Simulation summary

At the MACE-MPA-0 (machine-learned potential) level, Cu6TaVZn4 (I4/mmm) shows a bulk modulus of 120 GPa.

According to GGA-PBEsol, Cd2CuO4Zn (P-42m) has a bulk modulus of 73 GPa.

According to PET-MAD-S 1.6 (machine-learned potential), Hf3Sb (Pm-3n) has a bulk modulus of 116 GPa.

According to GGA-PBEsol, SrPbTi2O6 (Pmm2) (remark: doubtful: two programs disagree under PBEsol) has a bulk modulus of 123 GPa.

According to GGA-PBEsol, C2Ge5PbSi6 (R3m) has a bulk modulus of 87 GPa.

According to MACE-MPA-0 (machine-learned potential), PbSe4Sn2Zn (Cm) has a bulk modulus of 22 GPa.

According to GGA-PBEsol, ScZrTi2As2 (I4mm) has a bulk modulus of 131 GPa.

According to GGA-PBEsol, AgBaSSeTeY (Cmc21) has a bulk modulus of 50 GPa.

According to GGA-PBEsol, AuSnTiZn (Pmmm) has a bulk modulus of 124 GPa.

At the r²SCAN level, AlMgPd2 (Fm-3m) shows a bulk modulus of 139 GPa.

According to HISS, VMn2 (I4/mmm) has a bulk modulus of 259 GPa.

According to PET-OMAD-S (machine-learned potential), IrScZn2 (I4/mmm) has a bulk modulus of 142 GPa.

According to PET-OMat-S (machine-learned potential), CsPbSb (R3m) has a bulk modulus of 17 GPa.

According to LDA, ordered LaSb0.25As0.75 (Pm-3m) has a bulk modulus of 71 GPa.

According to AM05, GePtSn (F-43m) has a bulk modulus of 117 GPa.

According to GGA-PBEsol, In2SnGeSe4 (P2/m) has a bulk modulus of 60 GPa.